Ti₄HfC₄ (#87) was studied in GFN1-xTB (tight binding), where its lowest optical phonon at the zone centre (negative if imaginary) equals 113.5 cm⁻¹.
Within EAM (force field), TiAu3 (Pm-3m) is found to have a lowest optical phonon at the zone centre (negative if imaginary) of 77.90 cm⁻¹.
Zn₃SnSe₄ (#121) was studied in HSE06, where its lowest optical phonon at the zone centre (negative if imaginary) equals 43.38 cm⁻¹.
Within HSE06, Zn₄S₃Se (#115) (at p = 4 GPa) is found to have a lowest optical phonon at the zone centre (negative if imaginary) of 65.38 cm⁻¹.